First-principles data

compound, symmetry, functional, mean distance from the Mn site to its 4 nearest neighbours [Å]
MnRuBr6, C2/m, r2SCAN+rVV10, 2.581
Li2MnSnS4, Pc, r2SCAN, 2.416